interstitial C at the (113) twin boundary in C54 TiSi₂, solute coverage of one atom per 0.72 nm², a < b < c setting; DFT (PBEsol) (remark: not checked against measurements); E_seg,min (bulk interstitial reference in TiSi₂, negative = bound): -1.82 eV